MgZnO$_{2}$ in No. 141 was studied in PBE, where its electron effective mass in the lightest direction equals 0.271 mₑ, its heaviest principal electron mass equals 0.272 mₑ, its electron effective mass for density of states calculations equals 0.266 mₑ, its interband spacing to the next-higher band at the electron band edge equals 3.25 eV, its smallest principal effective mass of holes equals 0.652 mₑ and its DOS effective mass m$_{d}$* for holes equals 5.267 mₑ.